{"formula": "SnSiO4", "sg": "P6_3, no. 173", "xc": "MACE-MPA-0 (machine-learned potential)", "remark": "without LO-TO splitting", "highest zone-center phonon [cm-1]": 1062}
{"formula": "GaPSe4", "sg": "I-4, no. 82", "xc": "GGA-PBE", "remark": "without LO-TO splitting", "highest zone-center phonon [cm-1]": 405}